First-principles data

According to B3LYP-D4/C-PCM, the intermediate species in Al–Sb bond rupture through attack of OH⁻ on Al(OH)2(H2O)-SbH2 (a molecular model of AlSb) in aqueous medium (3 further explicit waters, etchant at 1 mol/L, hydrolysis; at this point: with the bond broken and no new group other than water on the metal) has an Al–Sb(leaving group) distance of 4.484 angstrom. At the r2SCAN level, H interstitial in 5:1:6 (In:Ga:Zn) amorphous In-Ga-Zn oxide (162-atom sample no. 4) (remark: a learned potential made the glass; not checked against measurements) shows a site-averaged energy over all O sites above the lowest-energy form found, q = +1 of 0.60 eV and a root-mean-square deviation of the site energy from its mean over all O sites, q = +1 of 0.31 eV. According to transition-state theory on r2SCAN+rVV10, the reaction HfCp(OMe)3 → C8H13HfO3* + H* (by C-H scission; HfCp(OMe)3 = (cyclopentadienyl)trimethoxohafnium) at a full inhibitor layer of bis(dimethylamino)dimethylsilane (bound by SiMe2(NMe2)2 → SiC6H17N2* + ½ H2; 1.9 per nm²), less one molecule per cell, on clean Ru(0001) surface (1.57 nm² cell, gas at 10 Pa) (remark: not checked against measurements; assumes that the H is carried off; with estimated vibrations) has a log10 of the net rate per site in s⁻¹ at 150 °C, ignoring competing reactions of 4.1, a log10 of the net rate per site in s⁻¹ at 250 °C, ignoring competing reactions of 4.1 and a log10 of the net rate per site in s⁻¹ at 350 °C, ignoring competing reactions of 3.7. At the rev-vdW-DF2 level, the fragmentation of adsorbed SiI3N(CH3)2 into N(CH3)2 and SiI3 adspecies on Si-terminated TiSi2(111), Strukturbericht C54 (remark: not checked against measurements) shows an energy of reaction with all species adsorbed separately of -0.89 eV.